| Compound | Case | Method | Remark | Bond length Hf-O [Å] | Shortest bond length Hf-N [Å] | Longest bond length Hf-N [Å] | Shortest bond length Hf-O (to the surface) [Å] | Longest bond length Hf-O (to the surface) [Å] | Height above the adsorbate-free surface's top heavy atom [Å] |
|---|---|---|---|---|---|---|---|---|---|
| α-cristobalite SiO2(101) with 4.9 Q³ silanols/nm² | Hf atom (in C10H25HfN2O; bonded to O and 2 N, and to 2 O of the surface) of the adsorbed product of the step O-Hf(NEtMe)3* + tBuOH → O-Hf(NEtMe)2(OtBu)* + HNEtMe (earlier: Hf(NEtMe)4 binds at O-H and loses NEtMe as HNEtMe), adsorbed at a surface density of 0.61 × 10¹⁴ per cm² | r2SCAN+rVV10 | the product may have lower forms | 2.00 | 2.02 | 2.05 | 1.98 | 2.53 | 1.4 |